{"compound": "Ag3Sn2Si3P6", "space_group": "#217", "system": "(110)-oriented surface", "method": "r²SCAN", "ionization potential [eV]": 5.18}
{"compound": "Hg3V2O6", "space_group": "#12", "system": "(010)-oriented surface", "method": "r²SCAN", "ionization potential [eV]": 5.61}
{"compound": "ZnN2O2F4", "space_group": "#59", "system": "(100)-oriented surface", "method": "r²SCAN+rVV10", "ionization potential [eV]": 6.08}
{"compound": "AlGeSe", "space_group": "R-3m", "system": "(0001) surface", "method": "r²SCAN+rVV10", "ionization potential [eV]": 4.55}
{"compound": "YInTe2", "space_group": "R-3m", "system": "(0001) surface", "method": "r²SCAN", "ionization potential [eV]": 3.92}
{"compound": "Cu2GaAlO4", "space_group": "R-3m", "system": "(10-14) surface", "method": "r²SCAN", "ionization potential [eV]": 4.81}
{"compound": "CdZnSbAs", "space_group": "#19", "system": "(001)-oriented surface", "method": "r²SCAN", "ionization potential [eV]": 4.67}
{"compound": "NiAlBO4", "space_group": "Pnma", "system": "(010) surface", "method": "r²SCAN+U", "ionization potential [eV]": 5.35}
{"compound": "Be2Mn2Al3Rh5Se16", "space_group": "#10", "system": "(001)-oriented surface", "method": "r²SCAN", "ionization potential [eV]": 5.54}
{"compound": "Li2Sn2Te3", "space_group": "R-3m", "system": "(01-15) surface", "method": "r²SCAN+rVV10", "ionization potential [eV]": 4.38}
{"compound": "HfZr2N4", "space_group": "C2/m", "system": "(203) surface", "method": "r²SCAN", "ionization potential [eV]": 5.48}
{"compound": "boron phosphide", "space_group": "#194", "system": "(0001)-oriented surface", "method": "r²SCAN+rVV10", "ionization potential [eV]": 5.34}
{"compound": "La2TiNbO3N3", "space_group": "Pm", "system": "(010) surface", "method": "r²SCAN", "ionization potential [eV]": 3.77}
{"compound": "SnGe2O6", "space_group": "Pbcn", "system": "(021) surface", "method": "r²SCAN", "ionization potential [eV]": 8.20}
{"compound": "3R-CuRhO2", "system": "(01-12)-oriented surface", "method": "r²SCAN+U", "ionization potential [eV]": 4.92}
{"compound": "Mg4B6O13", "space_group": "#217", "system": "(110)-oriented surface", "method": "r²SCAN", "ionization potential [eV]": 7.42}
{"compound": "cesium tetrabromogallate", "space_group": "#62", "system": "(001)-oriented surface", "method": "r²SCAN", "ionization potential [eV]": 7.25}
{"compound": "Hg2VO3", "space_group": "P-1", "system": "(012) surface", "method": "r²SCAN", "ionization potential [eV]": 6.37}
{"compound": "Al4SnSb2Se", "space_group": "#121", "system": "(102)-oriented surface", "method": "r²SCAN", "ionization potential [eV]": 5.03}
{"compound": "LaIn(BO3)2", "space_group": "#148", "system": "(10-14)-oriented surface", "method": "r²SCAN", "ionization potential [eV]": 6.23}
{"compound": "NaAlBiSb3", "space_group": "#62", "system": "(001)-oriented surface", "method": "r²SCAN+rVV10", "ionization potential [eV]": 4.20}
{"compound": "thallium bismuth selenide", "space_group": "#166", "system": "(0001)-oriented surface", "method": "r²SCAN+rVV10", "ionization potential [eV]": 4.31}
{"compound": "Tb2O(SeO3)2", "space_group": "P42/ncm", "system": "(100) surface", "method": "r²SCAN", "remark": "4f levels left out", "ionization potential [eV]": 7.41}
{"compound": "ZnAl2SiN4", "space_group": "#31", "system": "(110)-oriented surface", "method": "r²SCAN", "ionization potential [eV]": 5.61}